| crystal | symmetry | method | theoretical Eg [eV] |
|---|---|---|---|
| (CNS3Br)(AsF6) | P-1 | DFT-HSE06 | 1.44 |
| InFeBa2O5 | Imma | DFT-HSE06 | 3.12 |